Crystal	Space group	Case	Method	Remark	Result
LuAlNb2O8	Cm	-	r2SCAN+D3(BJ)-ATM	-	cell volume per atom 13 Å³ per atom
Zr4Fe4AlGa	C2/m	-	HISS	-	calculated band gap 0.0 eV
Ba2GeO4 (barium orthogermanate)	I4/mmm	+2% uniaxial strain along [001]	PBEsol+D3	without LO-TO splitting	highest Γ-point phonon frequency 506 cm-1
tetragonal germanium phosphide	I4mm	-	DFT-r2SCAN	-	Debye temperature from elastic constants 439.4 K